Calculated properties

| crystal | symmetry | case | method | remark | result |
|---|---|---|---|---|---|
| gaseous GeMe3(SiCl3) | - | name: trimethyl(trichlorosilyl)germane | G0W0@ωB97X-D3(BJ)//ωB97X-D3(BJ) | not checked against measurements | IE of occupied level 13, numbered from the top with degenerate levels merged 22.3 eV; IE of occupied level 14, numbered from the top with degenerate levels merged 23.2 eV; IE of occupied level 15, numbered from the top with degenerate levels merged 25.1 eV; IE of occupied level 16, numbered from the top with degenerate levels merged 26.1 eV |
| a shorted capacitor of tetragonal (P4mm) PbZr0.5Ti0.5O3 (001) between Au(001) electrodes | - | 17 cation planes thick, ending in (Zr,Ti)O2, ordered alloy, fcc Au strained to fit the film, abrupt single-domain model | r2SCAN+rVV10 | the same calculation in HSE06 missed its lab check; sensitive to the k-mesh | electron barrier Φ$_{e}$ at the interface with negative bound polarization charge 2.05 eV; electron barrier height for polarization directed toward the interface 0.83 eV; E$_{F}$ − E$_{V}$ at the interface that the polarisation points away from 0.77 eV; hole barrier height for polarization directed toward the interface 1.98 eV |
| RhO(acac)/Rh(100) | - | acac: acetylacetonate | optB88-vdW//rev-vdW-DF2 | the same calculation in rev-vdW-DF2 missed its lab check | reaction energy to form it from solid rhodium and gaseous CH$_{4}$, H$_{2}$O and H$_{2}$ 4.35 eV |
| β-Si$_{3}$N$_{4}$(0001) functionalized with NH$_{2}$ at 6.0/nm² and NH at 6.0/nm² | - | band of the C-C stretch of CH3 bonded to C (mixed with the Si-N stretch of NH bonded to Hf and Si; N-C stretch of CH2 bonded to C and N; the lower in wavenumber of 2 such; one mode per cell) at the reacting site before the step N-Hf(NH2)(NEtMe)2* + NH3 → N-Hf(NH2)2(NEtMe)* + HNEtMe (earlier: Hf(NEtMe)4 binds at N-H and loses NEtMe as HNEtMe, then NH3 replaces the grafted group's NEtMe with NH2, releasing HNEtMe), cell area 1.5 nm² | r2SCAN+rVV10 | not checked against measurements | infrared intensity I$_{⊥}$ (per cell, field perpendicular to the surface plane) 40 km/mol |
| substitutional F at the O site in amorphous In$_{2}$O$_{3}$ | - | at an O site with original In–O bond lengths of 2.12, 2.13, 2.26 and 2.36 Å | DD-PBE0 | a learned potential made the glass; not checked against measurements; one site in one model | Fermi level, counted upwards from the conduction band minimum, at which the ion takes two electrons and parts into a neutral O vacancy and a distant ion (charge +1) 0.41 eV |
| polar orthorhombic Hf$_{0.5}$Zr$_{0.5}$O$_{2}$ (space group Pca2₁) | - | lattice-matched to the polar phase's (011) plane under 0% biaxial strain, own minimum-energy orientation, cation disorder from a single Hf$_{16}$Zr$_{16}$O$_{64}$ SQS | r2SCAN+rVV10 | not checked against measurements | minimum pseudocubic lattice parameter 5.041 Å; intermediate pseudocubic lattice constant 5.064 Å; long-axis lattice parameter of the pseudocubic cell 5.250 Å |
| 3C-SiC (F-43m) with Tl on 6.25% of the Si sites (3.0×10²¹ cm⁻³) | - | periodic array of neutral dopants, at the undoped r2SCAN lattice, no spin-orbit coupling | r2SCAN meta-GGA | not checked against measurements; its carriers are neither clearly free nor bound; the valence band edge is ill-defined | theoretical centre of gravity of the impurity band in the band gap above the top of the valence band 0.12 eV; theoretical in-gap impurity band minimum (energy above the VBM) -0.10 eV; theoretical highest energy of the in-gap dopant band relative to the VB edge 0.31 eV; electron occupancy of the impurity band in the bandgap 61 %; in-gap IB weight on Tl 14 %; degree of localisation of the in-gap impurity band on the atoms neighbouring Tl 35 % |
| h-boron nitride | P6$_{3}$/mmc | Mg$_{\mathrm{B}}$, net spin moment: 2 μB for charge +1, 1 μB for charge 0 | r2SCAN meta-GGA | it has rearranged away from the named sites; the carrier changes its orbital on the way; from an extrapolated curve; such barriers missed their lab check, and real ones can be far lower | hole capture barrier E$_{b}$ (classical, CCD, initial charge state q = 0) 0.00 eV |
| amorphous ternary oxide containing gallium and zinc in a mole ratio of 5 to 1 | - | O atom (neighbours Ga at 1.88 Å (which has 4 O), Ga at 1.90 Å (5 O), Ga at 1.91 Å (4 O); 2.16 Å from the defect) at an O vacancy (charge +2; the missing O was bonded to 2 Ga and 1 Zn; nearest metals Ga at 2.1 Å, Ga at 2.5 Å, Zn at 2.6 Å, Ga at 2.9 Å and Ga at 3.3 Å) | HSE06 ΔSCF on r2SCAN geometries | not checked against measurements; a learned potential made the glass; includes a lasting rearrangement of the glass; without the cell's charged background, about 0.2 eV higher per unit of positive charge | oxygen 1s core-level binding energy minus its mean value in the film without defects 0.91 eV |
| 3-atom Ti cluster on the bare m-HfO$_{2}$(-111) surface | - | minimum-energy configuration found, non-reacted with the surface | r2SCAN+rVV10 | this method missed its lab check | E$_{f}$/atom, referenced to the bulk metal 1.35 eV; average binding energy per atom of the supported cluster, free-atom reference (positive = bound) 3.52 eV |
| α-aluminum(III) oxide | - | (Mg$_{\mathrm{Al}}$ + N$_{\mathrm{O}}$) complex, charge 0, spin 1, about C1 symmetry, nucleus: O with 4 Al at 1.85 to 2.01 Å, 2.63 Å from the atom with the most spin | PBEsol on HSE06 geometries | - | isotropic ¹⁷O hyperfine constant A$_{iso}$ -3.58 MHz; anisotropic ¹⁷O hyperfine coupling constant b (A∥ = a + 2b) -5.59 MHz; electric quadrupole interaction constant eQV_zz/h of O-17 1.59 MHz; Voronoi spin population of the atom 0.064 electrons |
| the reaction RuH2(PF3)4* → RuH(PF3)4* + H* on Al-terminated RuAl(100) precovered with 4.3 C2H5 per nm² | - | 1.61 nm² cell | harmonic transition-state theory on optB88-vdW//rev-vdW-DF2 | the same calculation in rev-vdW-DF2 missed its lab check on clean surfaces' barriers; the program warned about an electronic state; may be too fast, as any rise to the separated fragments isn't counted | log10(s$_{r}$) at 300 °C, with s$_{r}$ the reactive sticking coefficient without blocking by the layer -9.1 |
| solution-phase reaction H$_{3}$PO$_{4}$ + Si(OH)$_{3}$(NHSiF$_{3}$) → Si(OH)$_{3}$(NH$_{2}$) + SiF$_{3}$(OP(O)(OH)$_{2}$) with water as the solvent | - | undissociated solutes at 1 mol L⁻¹ in pure water, no explicit solvent molecules | ωB97M-V/SMD//B3LYP-D4 | checked against only a few measurements | reaction Gibbs energy Δ$_{r}$G at 25 °C -6.9 kJ mol⁻¹; change in electronic energy on reaction -4.9 kJ mol⁻¹ |
| a 2-atom Zn cluster on bare GaN(10-10) | - | lowest form found, unreacted with the surface | rev-vdW-DF2 | the same calculation in r2SCAN+rVV10 missed its lab check | island binding energy per atom with respect to well-separated adatoms (> 0 if bound) -0.03 eV; energy required to detach a single atom from the cluster onto the bare surface as an isolated adatom -0.06 eV; E$_{f}$/atom, referenced to the bulk metal 0.29 eV; average binding energy per atom of the supported cluster, free-atom reference (positive = bound) 0.81 eV |
| amorphous In-Zn oxide (In:Zn = 1:5) | - | O atom (neighbours Zn at 1.95 Å (which has 4 O), Zn at 1.99 Å (4 O), Zn at 1.99 Å (4 O), Zn at 2.05 Å (5 O)), defect-free, quenched sample 5, 1 eV broadening, energy scale calibrated to ZnO's measured peak | r2SCAN with half a core hole | not checked against measurements; a learned potential made the glass | absolute height of the 1st of 4 peaks in the oxygen K-edge absorption spectrum 1.26 Mb; X-ray absorption cross-section σ at the 2nd of 4 O K-edge peaks 0.97 Mb; σ$_{peak}$ (O K-edge XAS, peak 3 of 4) 0.58 Mb; σ$_{abs}$ at the 4th of 4 O K-edge maxima 0.56 Mb |
| zinc blende Zn0.67Mg0.33O with uncompensated vacancies on 4.17% of the O sites | - | fully relaxed, single Zn$_{32}$Mg$_{16}$O$_{46}$ SQS | DFT-LDA | not checked against measurements | cell length a 4.468 Å |
| amorphous In-Ga-Zn oxide (In:Ga:Zn = 3:2:1) | - | H atom (of a hydroxyl; nearest O at 0.994 and 1.68 Å; its O has Ga at 2.02 Å (which has 5 O), In at 2.17 Å (6 O), In at 2.21 Å (6 O)) at interstitial H (charge +1; as a hydroxyl; nearest metals Ga at 2.4 Å, Ga at 2.6 Å, Ga at 2.6 Å, In at 2.6 Å and In at 2.9 Å) | HSE06 on r2SCAN geometries | such values missed their lab check, which had only other elements; a learned potential made the glass | ²H quadrupole coupling C_Q (eQV_zz/h) 0.202 MHz; asymmetry parameter of the nuclear quadrupole interaction 0.06 |
| O vacancy close to the Ge(111)/GeO$_{2}$ interface | - | 4.7 Å deep in the a-GeO$_{2}$ layer measured from interface 1, bonded to 2 Ge | TASK | one site in one model; shallow levels aren't counted | single stable charge state over the full range of E$_{F}$ in the Ge gap 0.00 e |
| bare Cu(100) surface | - | ordered monolayer of the sulfonic acid C6H6O3S (R-SO3H → RSO3* + ½ H2, R = phenyl), areal density 3.94 nm⁻², 2-molecule supercell | rev-vdW-DF2 | this kind of calculation missed its lab check | height of the monolayer's topmost atom above that of the uncoated surface, excluding hydrogen atoms 6.9 Å |
| diffusion of the pair of substitutional P and a vacancy on Al sites along the (211) twin boundary in θ-CuAl2 | - | - | DFT (PBEsol) | not checked against measurements | segregation energy relative to the same defect in bulk CuAl$_{2}$ (negative = favourable) -0.68 eV |
| a-InGaZnO (In:Ga:Zn = 1:2:1) | - | O atom (neighbours Ga at 1.83 Å (which has 5 O), Ga at 1.89 Å (5 O), Zn at 1.98 Å (4 O); 2.36 Å from the defect) at an O vacancy with one H 2.3 Å away (charge -1; as H on metal; the missing O was bonded to 1 In, 2 Ga and 1 Zn; the metals nearest to the vacant site are Ga at 1.6 Å, In at 1.7 Å, Ga at 2.5 Å, Zn at 2.6 Å and In at 3.7 Å) | HSE06 on r2SCAN geometries | such values missed their lab check; a learned potential made the glass; metals trap two of the electrons, and in HSE06 such forms are almost never as stable as charge +1 | NQCC C_Q for ¹⁷O 4.70 MHz; asymmetry parameter of the nuclear quadrupole interaction 0.37 |
| gaseous SeH(SMe) | - | name: hydrido(methanethiolato)selenium | binary-encounter-Bethe (BEB) theory on G0W0 levels//ωB97X-D3(BJ) | not checked against measurements | k$_{iz}$ (Maxwellian, T$_{e}$ = 2 eV) 5.6e-16 m³/s; k$_{iz}$ (Maxwellian, T$_{e}$ = 3 eV) 3.9e-15 m³/s; k$_{iz}$ (Maxwellian, T$_{e}$ = 5 eV) 2.2e-14 m³/s; k$_{iz}$ (Maxwellian, T$_{e}$ = 10 eV) 9.9e-14 m³/s |
| clean Al(111) surface | - | N atom (bonded to 2 C and Zr; one of 2 alike) of intact adsorbed Zr(NMe2)4, adsorption density 0.91 nm⁻² | r2SCAN ΔSCF on r2SCAN+rVV10 geometries | its lab check passed, but had no case like this; the hole is probably overscreened in this small cell; a charge-transfer final state, so the main line may lie higher | N 1s core-level binding energy relative to E$_{F}$ (calibrated against one experimental peak) 398.45 eV |
| added gallium atom in amorphous SiO$_{2}$ with OH/Si = 1/6 | - | in charge state +1, mean value across supercells | DD-PBE0 on r2SCAN geometries | not checked against measurements; the glass is a bond-switching model; a lower path may be missing | barrier to diffuse 10 Å from its lowest-energy site 1.26 eV |
| GaN (wurtzite), Sr content 16.7% and Ge content 16.7% of cation sites | - | zero external stress, single Ga$_{32}$Sr$_{8}$Ge$_{8}$N$_{48}$ SQS cell, concerted ferroelectric switching via layered hexagonal geometry | r2SCAN+rVV10 | not checked against measurements | ΔE$_{sw}$ (switching barrier) 443.4 meV per formula unit; relative energy of the reversed state (initial state = 0, dopants not redistributed) -5.7 meV per formula unit; P$_{s}$ along c (ΔP/2) 122.9 μC/cm2 |
| amorphous In-Zn oxide (In:Zn = 1:2) | - | O atom (neighbours Zn at 1.91 Å (which has 4 O), In at 2.09 Å (5 O), In at 2.21 Å (5 O), In at 2.46 Å (5 O); 2.91 Å from the defect) at an O vacancy holding one H (charge +1; as H on metal; the missing O was bonded to 3 In and 2 Zn; nearest metals Zn at 1.9 Å, In at 2.1 Å, In at 2.5 Å, In at 2.7 Å and Zn at 2.7 Å) | r2SCAN ΔSCF | not checked against measurements; a learned potential made the glass; without the cell's charged background, about 0.2 eV higher per unit of positive charge | oxygen 1s core-level binding energy minus its mean value in the film without defects 0.10 eV |
| a-InGaZnO (In:Ga:Zn = 1:1:4) | - | O atom (bonded to 1 In and 2 Zn; 2.72 Å from the defect) at interstitial H (charge +1; as a hydroxyl; nearest metals Zn at 2.4 Å, Ga at 2.4 Å, Zn at 2.6 Å, In at 2.7 Å and Ga at 3.3 Å) | HSE06 on r2SCAN geometries | such values missed their lab check; a learned potential made the glass; includes a lasting rearrangement of the glass | NQCC C_Q for ¹⁷O 4.00 MHz |
| silicon(IV) oxide | P3$_{1}$21 | α-quartz phase, tensile loading in the [2-1-10] direction, remaining stresses relaxed to zero | DFT (PBEsol) | past the first instability in r2SCAN | true stress in tension at 27.5% strain 35.3 GPa |
| ordered Hf$_{0.5}$Zr$_{0.5}$O$_{2}$ | Pc | (C$_{\mathrm{O}}$ + Ga$_{\mathrm{Hf}}$) complex, ordered alloy, ground-state structure in each charge state | HSE06 hybrid DFT | not checked against measurements | minimum eigenvalue of the elastic dipole tensor P(q = +1), electron chemical potential at the VBM (positive for a defect that expands the host) -2.2 eV; median eigenvalue of P$_{ij}$ for q = +1 and E$_{F}$ = E$_{v}$ (positive = lattice expansion) 5.4 eV; elastic dipole tensor, max. principal value (q = +1, E$_{F}$ at VBM, > 0 for expansion) 10.7 eV |
| amorphous Ga2O3 | - | one triplet O2 molecule, at one cell's bottleneck, centred 1.44 Å from the nearest atom of the undisturbed glass, closest contact O to Ga 2.16 Å, at the transition state | r2SCAN+rVV10 | a learned potential made the glass; bonds of the glass change; the search can miss sites where the gas takes an electron or reacts; the gas only turns or shifts at the saddle; the gas is partly an ion, which semilocal DFT favours; some of the gas's spin passes to the glass; the barrier is only a lower bound for its path; a lower path may be missing | net Bader charge on the molecule -0.41 e; proportion of the isolated molecule's spin that remains localised on it 0.77; internuclear distance of the molecule's bond 1.276 Å; max. glass-atom displacement 1.56 Å; ΔE$_{strain}$ of the amorphous host 2.80 eV |
| amorphous Ga-Zn oxide (Ga:Zn = 1:2) | - | O atom (neighbours Ga at 1.83 Å (which has 4 O), Ga at 1.95 Å (5 O), Zn at 2.14 Å (4 O), Zn at 2.37 Å (5 O); 2.97 Å from the defect) at an O vacancy (charge +2; the missing O was bonded to 2 Ga and 1 Zn; nearest metals Zn at 2.8 Å, Ga at 2.9 Å, Ga at 3.0 Å, Zn at 3.0 Å and Ga at 3.3 Å) | LAK on r2SCAN geometries | such values missed their lab check; a learned potential made the glass; includes a lasting rearrangement of the glass; the sign means little, as η is near 1 | NQCC C_Q for ¹⁷O -3.02 MHz; asymmetry parameter of the nuclear quadrupole interaction 0.92 |
| AlN in the flat-layer P6_3/mmc-type hexagonal structure (planarity imposed), with Zn on 8.33% and Hf on 8.33% of cation sites | - | epitaxially strained to the (0001) plane of the wurtzite phase at 0% biaxial strain, single Al$_{40}$Zn$_{4}$Hf$_{4}$N$_{48}$ SQS | r2SCAN+rVV10 | - | effective coordination number of N 3.5; average bond length of N 1.849 Å |